KTlAg2Se2 (P21/m) was studied in DFT (PBEsol), where its net spin moment equals 0.00 μB per atom. B2 H3 Nb3 (#59) was studied in r2SCAN meta-GGA, where its shear modulus G equals 115 GPa and its modulus of elasticity equals 296 GPa. Within r2SCAN+rVV10, B1 S1 Ta1 (#166) is found to have a net spin moment of 0.00 μB per atom. LaTmS₂ (lanthanum thulium sulfide) (#166) was studied in r2SCAN meta-GGA, where its formation energy per atom equals -2.33 eV atom⁻¹. Within r2SCAN+U, CsRbCoO₃ (cesium rubidium cobalt oxide) (#40) is found to have a net spin moment of 0.00 μB per atom. Cs₂Pb₂O₃ (cesium lead oxide) (#166) (gap: HSE06, wavelength: 589, thickness: 500) was studied in r2SCAN+rVV10, where its calculated EP at the smallest direct gap equals 3.13 eV. Na2 S4 Si1 Zn1 (#7) was studied in HSEsol, where its atomic volume equals 22.1 Å³/atom. aluminium vanadate (#152) was studied in r2SCAN meta-GGA, where its atomic volume equals 15.4 Å³/atom. LiCrVF₆ (lithium chromium vanadium fluoride) (#150) was studied in r2SCAN+U (remark: the magnetic order is undecided), where its maximum local magnetic moment equals 2.48 μB, its magnetization equals 0.70 T and its energy of the lowest non-ferromagnetic order relative to the ferromagnetic state equals 0.2 meV per magnetic atom. Within DD-r2SCANH with spin-orbit coupling, Na3AgBi2O6 (C2) is found to have a difference between the lowest direct and fundamental band gaps (E_dir − Eg) in DD-r2SCANH of 0.16 eV. Within r2SCAN meta-GGA, V₂Zn₄O (vanadium zinc oxide) (#166) is found to have a formation energy per atom of -0.63 eV atom⁻¹. Within r2SCAN meta-GGA, intermetallic Gd₂RhTl₈ (#123) is found to have a maximum local magnetic moment of 7.17 μB, a magnetization of 0.00 T, an absolute DOS spin polarization at EF of 0.0 % and an energy of the lowest non-ferromagnetic order relative to the ferromagnetic state of -17 meV per magnetic atom.